* gamma′-GaNi₃, (100) facet: r2SCAN surface energy γ 2.21 J/m^2
* MnMoN₂ (P6₃/mmc, no. 194), (0001) facet: r2SCAN (remark: perhaps lowered by a distortion) surface energy γ 2.57 J/m^2
* BiTeSe (C2/m), gap: HSE06, wavelength: 589, thickness: 500: r²SCAN with spin-orbit coupling, by independent particles and with the shift to HSE06's gap, where absorption reaches 1 per μm absorption onset (α = 1 μm⁻¹) with SOC 0.55 eV
* LiVO2(OH)2 (P1): r²SCAN+rVV10 magnetic moment 0.00 μ_B/atom
* AuRh₄Sb₁₂ (Im3̄, no. 204): r2SCAN formation energy from the elements -0.33 eV atom⁻¹
* Co₃GeMg₂ (P6₃/mmc, no. 194): r2SCAN maximum local magnetic moment 1.72 μ_B, μ_0M_s 0.00 T, absolute value of the spin polarization at E_F 0.00 %, min(E_non-FM) − E_FM -10 meV per magnetic atom
* Hf₂MgN₂ (R3̄m, no. 166): r2SCAN shear elastic modulus 82 GPa, tensile modulus 209 GPa
* BaLuHO2 (P3221): r2SCAN K_0 94 GPa
* AlCdLiP₂ (P4̄m2, no. 115): r2SCAN computed minimum direct band gap 1.59 eV
* orthorhombic N₂SiZn (Pna2₁, no. 33), (110) facet: r2SCAN IP 5.03 eV
* Al₂CoZr (Cmcm, no. 63): r2SCAN volume 15.6 Å^3/atom
* GeMg₃N (Pm3̄m, no. 221), (111) facet: r2SCAN surface energy γ 1.09 J/m^2
* Ba3Ge4 (P42/mnm): PBEsol formation energy from the elements -0.63 eV atom⁻¹
* B20 CoGe (P213): PBEsol magnetic moment 0.00 μ_B/atom
* Be₃CdS₄ (P2₁, no. 4): r²SCAN+rVV10 magnetic moment 0.00 μ_B/atom
* Al₈C₃N₄ (R3̄m, no. 166), (0001) facet: r2SCAN work function Φ 3.70 eV
* As₁₆Ga₁₅Gd (I4̄3m, no. 217), (110) facet: r2SCAN surface energy γ 0.68 J/m^2
* B₄HfNb₃Re₂ (Amm2, no. 38), (001) facet: r2SCAN surface energy γ 3.45 J/m^2
* CuMgZn (Imma, no. 74), (121) facet: r2SCAN surface energy γ 1.35 J/m^2
* Ba4InC6H4 (P-3m1): r²SCAN+rVV10 shear elastic modulus 41 GPa, tensile modulus 101 GPa
* AlLuRh (Pnma, no. 62), (101) facet: RPBE (remark: on (101), next to Al, Lu and Rh) E_ads(dissociated N₂, adjacent fragments, RPBE) -0.73 eV
* MgPd₂Zn (I4/mmm, no. 139), (213) facet: r2SCAN surface energy γ 1.44 J/m^2
* alpha-GaO(OH) (Pnma): r2SCAN computed energy band gap 4.32 eV; vs lab value: GaO(OH) (α, orthorhombic, Pnma): optical gap 5.27 eV (direct allowed, sol-gel film on quartz annealed at 300 C, UV-VIS absorption)
* Sb₂Te₃ (Pnma, no. 62): HSE06+D3 magnetic moment 0.00 μ_B/atom
* N₃Nb₂Ta (P6̄m2, no. 187), isolated Cu solute atom: PBEsol solution energy of Cu relative to its pure element 2.29 eV, solution enthalpy ΔH_sol of Cu at the solid solubility limit 2.29 eV, lattice volume change per dissolved copper atom -2.1 Å^3, solution enthalpy difference (at saturation minus from the element) 0.00 eV
* BrF₄Li (I4̄, no. 82): r2SCAN volume 15.1 Å^3/atom
* Hf₂Te₁₁ (C2/m, no. 12), scheme: MBD-FI, parts: layers: HSE06+MBD-FI (on r²SCAN+D4's structures) interlayer binding energy (HSE06+MBD-FI) 13.7 meV/Å²
* Au₂Ni₉O₁₃ (P2/m, no. 10), (001) facet, slab: large: r2SCAN r2SCAN-calculated adsorption energy E_ads for H₂O -1.83 eV
* BaCa₄Te₅ (C2/m, no. 12): r²SCAN+rVV10 density 4.55 g/cm^3, E_compound − E_competing phases 26 meV per atom, energy of cohesion 4.30 eV atom⁻¹
* Mg₂O₉Ta₂Zn₂ (P3̄c1, no. 165): r2SCAN optical dielectric constant calculated with r2SCAN 4.09
* Si7C6 (P2221): r2SCAN formation energy from the elements -0.21 eV atom⁻¹
* W3Co2C (P4132): r2SCAN magnetic moment 0.54 μ_B/atom